DFT results

r2SCAN predicts that a (110) slab of Mo2 Na2 O7 [C2/m, #12] has an ionisation energy of 7.84 eV.

r²SCAN+rVV10 gives a (0001) slab of Hf8 Se18 Th1 [R-3m, #166] an ionisation energy of 6.08 eV.

r2SCAN gives a (130) slab of Cs1 Hg1 Sc1 Te3 [Cmcm, #63] an ionisation energy of 4.74 eV.

r2SCAN gives a (010) slab of Ba2 Mo1 O5 [Pna2_1, #33] an ionisation energy of 3.97 eV.

r2SCAN predicts that a (011) slab of As1 Ga1 O4 [P2_1/c, #14] has an ionisation energy of 8.26 eV.

r2SCAN gives a (101) slab of Cd1 O11 V4 [C2/m, #12] an ionisation energy of 7.58 eV.

r2SCAN gives a (101) slab of Cs3 In1 Sb2 [C2/m, #12] an ionisation energy of 2.58 eV.

r2SCAN gives a (100) slab of β-BiTaO4 an ionisation energy of 5.79 eV.

r2SCAN gives a (102) slab of Al2 N4 Si1 Zn1 [I-42m, #121] an ionisation energy of 5.38 eV.

r2SCAN gives the (100) surface of MgAl2S4 [I-4] an ionisation energy of 6.62 eV.

r²SCAN+D4 gives the (0001) surface of hexagonal Ge2Sb2Te5 [P-3m1] an ionisation energy of 5.13 eV.

r2SCAN predicts that a (111) slab of Hf1 Sn1 Te3 [Fddd, #70] has an ionisation energy of 5.13 eV.

r2SCAN gives a (0001) slab of Bi1 O6 Sb1 Sn1 [P312, #149] an ionisation energy of 5.76 eV.

r2SCAN predicts that a (102) slab of Hg2 O4 W1 [P2_1/c, #14] has an ionisation energy of 6.73 eV.

r2SCAN predicts that a (0001) slab of Hf1 Mg4 O12 W2 [R-3, #148] has an ionisation energy of 8.24 eV.

r2SCAN gives a (001) slab of orthorhombic perovskite NaSbO3 an ionisation energy of 7.02 eV.